First-principles data

Q: What does PBEsol on HSE06 geometries give for As on N's site next to a vacancy of Ga in wurtzite GaN [P63mc] (charge -2, spin 1/2, about Cs symmetry, nucleus: Ga with 4 N at 1.87 to 1.97 Å, 3.38 Å from the atom with the most spin, mean of 2 alike)?
A: The quadrupole coupling eQVzz/h of ⁶⁹Ga is -23.8 MHz and the net spin on the atom (in its Voronoi cell) is 0.000 electrons.